First-principles data

Formula  Space group  Method  Remark  net spin moment [μB/atom]
BiInO2F2  Pbcm, #57  r2SCAN+rVV10  -  0.00
Ta6Au5C4  P63/mmc, #194  r2SCAN  -  0.00
Co2NiPt3  P-3m1  r2SCAN  the magnetic order is undecided  1.00
TaRe24Ga4  I-43m, #217  r2SCAN  -  0.00